Simulation summary

compound; space group; case; method; remark; result
neutral Se atom interacting with a neutral Lu atom in vacuum; -; lowest-energy state found, zero impact parameter, as a function of c.m. collision energy; scalar-relativistic CCSD(T); not checked against measurements; "minimum internuclear distance at a collision energy of 1 eV 1.853 Å; minimum internuclear distance at a collision energy of 3 eV 1.790 Å; minimum internuclear distance at a collision energy of 10 eV 1.642 Å; minimum internuclear distance at a collision energy of 30 eV 1.424 Å; minimum internuclear distance at a collision energy of 100 eV 1.146 Å; minimum internuclear distance at a collision energy of 300 eV 0.903 Å"
InGaZnO4 (amorphous); -; "In atom (bonded to 5 O; 2.73 Å from the defect) at an O vacancy holding one H (charge -1; as H on metal; the missing O was bonded to 1 In and 3 Zn; nearest metals In at 1.4 Å, Zn at 2.2 Å, Zn at 2.4 Å, Zn at 3.0 Å and In at 3.2 Å)"; r2SCAN; "not checked against measurements; a learned potential made the glass; metals trap two of the electrons, and in HSE06 such forms are almost never as stable as charge +1; includes a lasting rearrangement of the glass; without the cell's charged background, about 0.2 eV higher per unit of positive charge; with the core hole its sign may differ"; "initial-state chemical shift of the In 1s binding energy from its mean in the defect-free film -0.19 eV; In 1s binding energy shift in the initial-state approximation, relative to the same atom without the defect -0.11 eV"
the transition state of the gas-phase ligand exchange Rh(CH2CHCH2)3 + Al(CH3)3 → Rh(CH2CHCH2)2(CH3) + Al(CH2CHCH2)(CH3)2; -; singlet path; ωB97X-D3(BJ); -; "breaking Rh–C bond length 2.16 Å; Rh-C Mayer bond order (breaking bond) 1.53; breaking Al–C bond length 2.54 Å; Al-C Mayer bond order (breaking bond) 0.20; bond-forming Rh···C distance 2.21 Å; Mayer's bond order for the nascent rhodium-carbon bond 0.76"
L12 TaRh3; Pm-3m; Fuchs–Sondheimer p = 0, no grain-boundary scattering, averaged over orientations; RPBE + a Boltzmann size-effect model; "not checked against measurements; its bulk resistivity comes from a calculation that missed its lab check"; "ρ_film (5 nm, 295 K) 19.2 micro-ohm cm; ρ_film (10 nm, 295 K) 14.5 micro-ohm cm; ρ_film (20 nm, 295 K) 12.0 micro-ohm cm; ρ_film (50 nm, 295 K) 10.4 micro-ohm cm"
gas-phase dissociative ionization e⁻ + RhCp(CO)(PH3) → RhCp(CO)⁺ + PH3 + 2 e⁻; -; -; ωB97M-V//ωB97X-D3(BJ); not checked against measurements; minimum energy thermochemically required for the reaction at 0 K 8.64 eV
aqueous Si(NH2)3-NHSiF3; -; before any attack on the bond shown by the dash; ωB97M-V/SMD//B3LYP-D4; -; "WBI(Si–N_leaving) 0.67; intrinsic atomic orbital (IAO) charge on the Si center 1.75 e; IAO partial charge of the leaving nitrogen atom -1.23 e; E_HOMO -9.478 eV; LUMO energy level (E_LUMO, potentially a diffuse state) 0.656 eV"
interstitial F in amorphous Ga-Zn oxide (Ga:Zn = 1:1); -; at a site where it rests at charge -1 as a fluoride ion, with F bonded to Zn at 1.96 Å, Zn at 2.09 Å, Fermi level at the conduction band minimum, against ½F2; DD-PBE0; "a learned potential made the glass; not checked against measurements; one site in one model"; ΔEf (charge -1) -4.07 eV
cyclo[CH2CH2CH2CH2CHCH]_ads → cyclo[CH2CH2CH2CHCHCH]_ads + H_ads at the molybdenum (111) surface; -; -; optB88-vdW//rev-vdW-DF2; the same calculation in rev-vdW-DF2 missed its lab check; "ETS − EIS, with the adsorbed reactant as initial state 0.31 eV; transition-state energy relative to the gas-phase reactant -1.21 eV"
pristine (100) surface of TiN; -; "reaction Ru(tmm)(CO)3 → Ru(tmm)(CO)2* + CO* (Ru(tmm)(CO)3 = tricarbonyl(trimethylenemethane)ruthenium) at a full inhibitor layer of 1,2,4-triazole (bound by triazole → C2H2N3* + ½ H2; 5.6 per nm²), cell footprint 1.78 nm², gas pressure set to 10 Pa"; transition-state theory on optB88-vdW//r²SCAN+rVV10; "not checked against measurements; from a constrained structure, not a true saddle; with estimated vibrations"; log10(k/s⁻¹) from the adsorbed state at 250 °C -28.5
bare, unpassivated (110) NiAl; -; "surface Ni atom (bonded to 6 Al and 4 Ni, and to Br of the adsorbate; 0.1 Å below the adsorbate-free surface's top heavy atom; one of 4 alike) beside reacted Br2 (split into 2 × Br (on Al and Ni)), coverage 1.08 × 10¹⁴ cm⁻²"; RPBE ΔSCF on r²SCAN+rVV10 geometries; "its lab check passed, but had no case like this; other products may be lower"; "Ni 2p3/2 core-level binding energy (CLBE, Fermi-level reference, aligned to one measured peak) 852.53 eV; Ni 2p3/2 CLS relative to the substrate component -0.34 eV"
CoSi2; Fm-3m; γ-line for a rigid shift of 1/2[1-10] on the (111) plane, 1.57 Å between the planes across the cut, both in-plane directions elongated by 2%; r2SCAN; -; Burgers vector magnitude of the slip 3.834 Å
reaction SiH3OC(CH3)(CHC(CH3)(O))* → SiH2OC(CH3)(CHC(CH3)(O))* + H* on Sc/Si-terminated ScSi(010) (axes c < a < b); -; -; r²SCAN+rVV10//rev-vdW-DF2; "not checked against measurements; the program warned about an electronic state; a lower, chelated state may have been missed"; reaction energy with each species adsorbed separately -0.13 eV
amorphous SiO2 surface with an OH density of 4.1 nm⁻²; -; "reaction O-H* + HfCl4 → O-HfCl3* + HCl at a full inhibitor layer of benzotriazole (bound by benzotriazole + OH* → C6H4N3* + H2O; 2.1 per nm²), less one molecule per cell,, cell footprint 1.45 nm², gas pressure set to 10 Pa"; transition-state theory on rev-vdW-DF2//r²SCAN+rVV10; "not checked against measurements; one patch of a glass that a learned potential made; the reference layer relaxed to a lower form; the slab has a lower form; with estimated vibrations"; "Arrhenius Ea of the reaction from the adsorbed state at 250 °C 1.12 eV; log10(k/s⁻¹) from the adsorbed state at 250 °C 2.3; log10(k_rev/s⁻¹) at 250 °C 11.4; decadic logarithm of the reaction probability per incident molecule at 250 °C -3.8"
Sn substitutional at the S site of freestanding single-layer 1T-HfS2; -; -; r²SCAN+rVV10 + spin-orbit coupling; "depends on the cell's size; a carrier spreads over the cell; such values missed their lab check"; "(0/-) CTL above the VBM 1.84 eV; (0/-) CTL below the CBM -0.28 eV; vacuum-referenced (0/-1) charge transition level -4.80 eV"
clean (0001) surface of ruthenium; -; "reaction [C6H5N]H* + Hf(NEtMe)4 → [C6H5N]Hf(NEtMe)3* + HNEtMe (Hf(NEtMe)4 = tetrakis(ethylmethylamido)hafnium) at a full inhibitor layer of aniline (bound by aniline → C6H6N* + ½ H2; 1.9 per nm²), cell footprint 1.57 nm², gas pressure set to 10 Pa"; transition-state theory on r²SCAN+rVV10; "not checked against measurements; with estimated vibrations"; "log10 of the net rate per site in s⁻¹ at 150 °C, ignoring competing reactions 2.0; log10 of the net rate per site in s⁻¹ at 250 °C, ignoring competing reactions 0.3; log10 of the net rate per site in s⁻¹ at 350 °C, ignoring competing reactions -0.9"
AlN (wurtzite, anion-site occupancy: C 4.17%, O 4.17%); -; Al48C2N44O2 supercell, cell relaxed to zero stress, no domain walls; HSE06; not checked against measurements; "e33 1.61 C/m2; e31 -0.61 C/m2; e15 -0.31 C/m2; clamped-film piezoelectric coefficient e31,f -1.10 C/m2"
neutral C atom interacting with a neutral P atom in vacuum; -; lowest-energy state found, zero impact parameter, as a function of c.m. collision energy; scalar-relativistic MP2; not checked against measurements; "minimum internuclear distance at a collision energy of 1 eV 1.205 Å; minimum internuclear distance at a collision energy of 3 eV 1.167 Å; minimum internuclear distance at a collision energy of 10 eV 1.077 Å; minimum internuclear distance at a collision energy of 30 eV 0.931 Å; minimum internuclear distance at a collision energy of 100 eV 0.692 Å; minimum internuclear distance at a collision energy of 300 eV 0.4738 Å"
reaction CoCl2(g) → Co(s) + Cl2(g); -; -; rev-vdW-DF2; this method missed its lab check, putting depositions too far uphill; "electronic energy change of the reaction, ΔE 0.22 eV; reaction free energy ΔG(T = 200 °C, pi = 1 bar for each gas) 0.44 eV; reaction free energy ΔG(T = 300 °C, pi = 1 bar for each gas) 0.48 eV; reaction free energy ΔG(T = 400 °C, pi = 1 bar for each gas) 0.53 eV"
rock-salt MgO; -; gadolinium on the magnesium site (GdMg), charge state +1, free-carrier scattering neglected; PBEsol (partly with r²SCAN force constants) + T-matrix and Boltzmann transport; "the same calculation in r2SCAN missed its lab check on dopants that give free carriers; the defect's scattering is probably a little low"; "number density of defects degrading the 300 K lattice thermal conductivity by 10% 1.6e+19 per cm³; number density of defects degrading the 300 K lattice thermal conductivity by 50% 2.3e+20 per cm³"
wurtzite Al0.75Sc0.25N with Zr on 6.25% of the cation sites and compensating vacancies on 2.08% of the cation sites; -; (0001) film at +2% biaxial strain, one quasi-random Al32Sc12Zr3N48 cell; r²SCAN+rVV10; -; "mean Born effective charge of nitrogen at right angles to the c axis -2.76 e; mean BEC of N along c -3.04 e"
Al(N(CH3)2)(EtCp) adsorbed on Al/Co-terminated CoAl(110); -; -; rev-vdW-DF2; this method missed its lab check; E_f (vs. Al(s), CH4(g), NH3(g), H2(g)) 5.73 eV
free-standing cubic (P-43m) HfO2(111) slab with 5 cation layers; -; 2 O per face in a 44 Å² surface unit cell, each replaced with 2 F; r²SCAN+rVV10; "not checked against measurements; the film left that phase as it relaxed, and what it became depends on the search"; "average bond length d_avg in cation layer 1 from the surface (mean of both sides of the slab) 2.062 Å; average bond length d_avg in cation layer 2 from the surface (mean of both sides of the slab) 2.102 Å; average bond length d_avg in cation layer 3 from the surface (mean of both sides of the slab) 2.104 Å"
ZrIr; Cmcm; axes a < c < b; r2SCAN; -; "cell length a 3.412 Å; lattice constant b 19.728 Å; unit-cell edge length c 4.350 Å"
electron-induced heterolytic cleavage TiH2F → TiH2⁺ + F⁻ with isomerization of the cation in the gas phase; -; -; CCSD(T)//ωB97X-D3(BJ); not checked against measurements; minimum energy thermochemically required for the reaction at 0 K 10.26 eV
Nb3B4; Immm; c > b > a; r²SCAN + Boltzmann transport with electron-phonon scattering; this method missed its lab check; "electrical resistivity due to phonon scattering at 295 K, current along a 7.85 micro-ohm cm; electron-phonon resistivity at 295 K along [010] 10.3 micro-ohm cm; c-axis phonon-limited resistivity at 295 K 11.3 micro-ohm cm; resistivity due to phonon scattering at T = 295 K (1/σ_avg, with σ averaged over directions) 9.59 micro-ohm cm; electron mean free path λ at 295 K, from the ρλ product and the phonon-limited resistivity 10.9 nm"
polar orthorhombic (Pca21) HfO2 with Ba on 6.25% of the cation sites and compensating vacancies on 3.12% of the O sites; -; stress-free, one quasi-random Hf30Ba2O62 cell, uniform polarization reversal with oxygen crossing the cation planes, through Pbcm; r2SCAN; "the same calculation in r2SCAN+rVV10 missed its lab check; real films switch at far lower fields"; "intrinsic Ec from the steepest slope of the path (forward) 18.1 MV/cm; ideal coercive field from the steepest point of the switching energy profile, backward 18.2 MV/cm"
NbN; P-6m2; Ru migration by the vacancy mechanism, on Nb's site, paired with a vacancy of Nb, rich limits set by the pure elements or spontaneous vacancies, ignoring other compounds; RPBE on r²SCAN geometries; "the same calculation in r2SCAN missed its lab check; diffusion in real samples may be far faster"; "Nb-rich activation energy for diffusion via equilibrium vacancies 5.04 eV; N-rich activation energy for diffusion via equilibrium vacancies 3.13 eV"
m-ZrO2; -; carbon-carbon pair (CO–CO), most stable configuration of each charge state; HSE06; "the supercell may bias an open shell's anisotropy; its two charges lie on unlike sites or axes; a charge isn't stable at this strain; not checked against measurements"; defect level E(+1/0) − Ev, hydrostatic strain with ΔV/V₀ = +1.5% 3.569 eV
clean (110) surface of tungsten; -; inhibitor layer of trichloro(propyl)silane (bound by Si(nPr)Cl3 → SiC3H7* + 3 Cl*), 1.48 nm² of surface per supercell; RPBE//r²SCAN+rVV10; r2SCAN+rVV10 missed its lab check on layers' densities and losses; "coverage-dependent reaction energy per added molecule (0 to 0.7 molecules per nm²) -3.12 eV; coverage-dependent reaction energy per added molecule (0.7 to 1.3 molecules per nm²) -2.67 eV; coverage-dependent reaction energy per added molecule (1.3 to 2 molecules per nm²) -0.64 eV"
splitting of chemisorbed SiBrCl into adsorbed SiBr and a chlorine adatom on Si-terminated MoSi2(112) with the tetragonal structure; -; -; rev-vdW-DF2; "not checked against measurements; the surface itself rearranges"; reaction energy with each species adsorbed separately -0.30 eV
orthorhombic Ru2Si3; -; -; optB88-vdW//rev-vdW-DF2; -; formation enthalpy at 298 K including harmonic vibrational contributions -0.506 eV atom⁻¹
As in place of one Si atom in the top plane of the Co/Si-terminated CoSi(100) surface; -; -; rev-vdW-DF2; this method missed its lab check on pure metals; segregation energy relative to the equivalent site 4.4 Å below the surface (negative if this site is favored) -1.49 eV